According to SCAN+rVV10, a neutral vacancy on the I sublattice (5-fold site) in alpha-CdCs₂I₄ in P2₁/m (periodic cell with 28 atoms) has a maximum spin magnetic moment on a single atom of 0.228 Bohr magnetons.
According to r2SCAN meta-GGA, a (100) slab of ZrCoGe (zirconium cobalt germanide) in P4/nmm (film thickness 7.6 Å) has a surface energy of 2.1 J m-2.
At the MACE-MPA-0 (machine-learned potential) level, IrCo₄Ni₂ intermetallic in R3m shows a formation energy per atom of 0.1 eV atom⁻¹.
At the r²SCAN+D3(BJ) level, a 2D form of CaSn₂O₃ (calcium tin oxide) in Pnma (2-layer slab) shows a computed band gap of 2.0 eV.
According to DFT (PBEsol), Cu₆Ba₃Si₂Ge in C2/m has a formation energy per atom of -0.3 eV atom⁻¹.
According to DFT (PBEsol), a (010) slab of Mg₄CuIn intermetallic in C2/c (film thickness 12.4 Å) has a surface energy of 0.7 J m-2.
At the HSE06 hybrid DFT level, neutral antisite Zr on the Hf sublattice (site 1 of 2) in Hf₂Zr₂TiN₅ (hafnium zirconium titanium nitride) in I4mm (periodic cell with 50 atoms) shows an average DOS within approximately ±0.4 eV of the Fermi level of 0.306 states/eV per atom.
According to DFT (PBEsol), the (100) surface of BeHg3Te4 in I-42m (9.4 Å film) has a computed band gap of 0.6 eV.
According to r2SCAN meta-GGA, a neutral Au-on-Pt antisite in MgPtAu6 in C2/m (32-atom cell, from the pure elements) has a formation energy E_f of 0.2 eV.
At the DFT (PBEsol) level, VZn2Ga in P4/mmm shows an average DOS within approximately ±0.4 eV of the Fermi level of 0.411 states/eV per atom.
According to r2SCAN meta-GGA, AuAg3 in C2/m has a lattice parameter a of 9.613 angstrom, a lattice parameter b of 2.900 angstrom and a c-axis length of 5.042 angstrom.
At the r²SCAN+SOC level, a (010) slab of PtAu₅ intermetallic in Cmmm (film thickness 17.9 Å) shows a surface energy of 1.2 J m-2.
At the HISS level, a Mn₂La₂CGe₂(010) slab in C2/m (film thickness 4.1 Å) shows an average DOS within approximately ±0.2 eV of the Fermi level of 0.456 states/eV per atom, a spin polarization P close to the Fermi level of 31.61 % and a maximum spin magnetic moment on a single atom of 3.420 Bohr magnetons.
According to HISS, Mo substituting for Zr (3-fold site) in Zr3C2Sn in P63/mmc (1 in 18) has an average DOS within approximately ±0.4 eV of the Fermi level of 0.273 states/eV per atom.
At the HSEsol level, the (11-20) surface of Sc4Ru2PdGa in R-3m (11.4 Å film) shows a computed band gap of 0.0 eV.
At the DFT (PBEsol) level, Pt₃Ni₅ intermetallic in R3m shows a magnetic moment of 0.5 μ_B/atom.